{"formula": "MoWTa2Se8", "sg": "P-6m2, hexagonal", "case": "+1.6% uniaxial strain along [11-20]", "xc": "rev-vdW-DF2", "electronic density of states near the Fermi level (within about 0.4 eV) [states/eV per atom]": 0.383, "strain-induced change in total energy [meV per atom]": 2.395, "uniaxial stress (+ tensile, − compressive) [GPa]": 2.292}
{"formula": "Ni4La4Ge2AsP", "sg": "Imm2, orthorhombic", "case": "+1.6% uniaxial strain along [010]", "xc": "DFT (PBEsol)", "atomic volume [Å3/atom]": 20.0}
{"formula": "ZrAu3NaTe4", "sg": "P-42m, tetragonal", "case": "-1.2% biaxial strain in the (100) plane", "xc": "DFT (PBEsol)", "CBM effective mass [m₀]": 0.29}
{"formula": "Pd2MnGa", "sg": "Fm-3m", "case": "at 10 GPa", "xc": "optB86b-vdW", "calculated VBM–CBM gap [eV]": 0.00}
{"formula": "LiLuNiGe", "sg": "F-43m", "case": "on the lattice of LiLuNiSi", "xc": "DFT (r2SCAN)", "directionally averaged hole effective mass (harmonic mean) [m₀]": 0.285, "largest atomic spin magnetic moment [μ_B]": 0.000}
{"formula": "InMo3Cr2V6", "sg": "Immm, orthorhombic", "case": "at 12 GPa", "xc": "optB86b-vdW", "electronic density of states near the Fermi level (within about 0.4 eV) [states/eV per atom]": 0.794}
{"formula": "Nb2PtS4Se2", "sg": "C2/m, monoclinic", "case": "+2.4% biaxial strain in the (010) plane", "xc": "SOGGA11", "calculated VBM–CBM gap [eV]": 0.00}
{"formula": "CuPd3Co4", "sg": "Immm, orthorhombic", "xc": "EAM (force field)", "min. optical phonon freq. at Γ (imag. as negative) [cm⁻¹]": 112.5}
{"formula": "AlIn6Sb6As", "sg": "R3m, rhombohedral", "case": "at 2 GPa", "xc": "MACE-MPA-0 (machine-learned potential)", "atomic volume [Å3/atom]": 32.8}
{"formula": "AgMoCl6", "sg": "R-3, rhombohedral", "xc": "DFT (PBEsol)", "min. optical phonon freq. at Γ (imag. as negative) [cm⁻¹]": 58.59}
{"formula": "Ni15CoFe4", "sg": "P4/mmm, tetragonal", "case": "-2% uniaxial strain along [110]", "xc": "DFT (r2SCAN)", "electronic density of states near the Fermi level (within about 0.4 eV) [states/eV per atom]": 0.703, "spin polarization ratio near the Fermi energy [%]": -60.17, "largest atomic spin magnetic moment [μ_B]": 3.204, "strain-induced change in total energy [meV per atom]": 4.569, "uniaxial stress (+ tensile, − compressive) [GPa]": -6.926}
{"formula": "C13H6Cl2N3O2", "sg": "P21/c, monoclinic", "case": "-4.5% biaxial strain in the (001) plane, other dimensions held", "xc": "rVV10", "calculated minimum direct band gap [eV]": 0.775}